Calculated properties

pyrite-type ZnSe2 was studied in r²SCANh, where its E_f equals -0.5 eV per atom.
tetragonal CrNaSe (space group P4/nmm) was studied in HSE06, where its computed electronic band gap equals 0.2 eV.
Within r²SCAN+U, tetragonal VO2 (space group P4/nmm) is found to have a computed direct gap Eg^dir of 2.27 eV.
orthorhombic VClF (space group Pmma) was studied in r²SCAN+U, where its maximum local magnetic moment equals 2.12 μ_B and its E(lowest non-FM order) − E(FM) equals -123.9 meV per magnetic atom.
Experiment gives PbI2 (P-3m1) a band gap of 2.55 eV. 12R-PbI2 (space group R-3m) was studied in HSE06, where its computed direct gap Eg^dir equals 2.94 eV.
Within r2SCAN, monoclinic IrBeCa2O6 (space group Pc) is found to have a net spin moment of 0.0 μB per atom.
Within r²SCAN+U+rVV10, orthorhombic Fe2OF4·4H2O (space group Immm) is found to have a computed electronic band gap of 3.5 eV.
Within r2SCAN, tetragonal RhGeO4 (space group I4_1md) is found to have a net spin moment of 0.2 μB per atom.
Within r²SCAN+rVV10, monoclinic Ti6YCl16 (space group P2/m) (remark: the magnetic order is undecided) is found to have a net spin moment of 0.0 μB per atom.
chalcopyrite ZnGeAs2 was studied in r2SCAN, where its modulus of rigidity equals 44 GPa and its E equals 109 GPa.
Within r²SCANh, SnMoSiO7 (space group P1) is found to have a net spin moment of 0.0 μB per atom.
orthorhombic RuFeSb2O8 (space group Imm2) was studied in r²SCAN+U, where its cell volume per atom equals 11 Å³ per atom.
Within PBE, MgFe2SiO6 (space group P-1) is found to have a cell volume per atom of 11 Å³ per atom.
TmInF6 (space group P-6) was studied in r2SCAN, where its density ρ equals 6.78 g/cm^3 and its decomposition energy ΔEd (compound minus competing phases) equals 37 meV per atom.
In experiments on Na2Al2O7B2 (trigonal, P-31c), the density is 2.532 g/cm³ (powder, calculated from X-ray cell, X-ray Rietveld refinement). Within r²SCAN+rVV10, trigonal Na2Al2O7B2 (space group P312) is found to have a density ρ of 2.56 g/cm^3, a decomposition energy ΔEd (compound minus competing phases) of 24 meV per atom and an E_coh per atom of 6.05 eV per atom.
triclinic PdK2ClF3 (space group P1) was studied in r2SCAN, where its cell volume per atom equals 21 Å³ per atom.